Simulation summary

## Be4GeTe5 (P63mc, hexagonal)
r²SCAN+rVV10 results
formation energy: -0.34 eV/atom

## Co3Ni12Ga (Im-3m, cubic)
r2SCAN meta-GGA results
formation energy: -0.06 eV/atom

## HgW6O18 (P6, hexagonal)
r2SCAN meta-GGA results
formation energy: -2.20 eV/atom

## K2Co2O5 (Cmce, orthorhombic)
r²SCAN+U+rVV10 results
formation energy: -1.16 eV/atom

## Ni2MnS3 (P-3m1, trigonal)
r2SCAN meta-GGA results
formation energy: -0.65 eV/atom

## Cu2HfO3 (P63cm, hexagonal)
r²SCAN+U results
formation energy: -2.15 eV/atom

## BeGa2GeN4 (Pc, monoclinic)
r2SCAN meta-GGA results
formation energy: -0.70 eV/atom

## monoclinic As2Se3
r²SCAN+rVV10 results
formation energy: -0.14 eV/atom
experimental value: formation enthalpy -102.5 kJ/mol (monoclinic, 298.15 K)

## Be2Si8C9 (P-4m2, tetragonal)
r2SCAN meta-GGA results
formation energy: -0.27 eV/atom

## MgAl14O18(NO3)2(OH)6 (P-1)
r²SCAN+rVV10 results
formation energy: -2.56 eV/atom

## La4O4(Se2)(SeO3) (P-1, triclinic)
r2SCAN meta-GGA results
formation energy: -2.76 eV/atom

## Ho8Bi3O8Te (P-3m1, trigonal)
r2SCAN meta-GGA results
formation energy: -2.96 eV/atom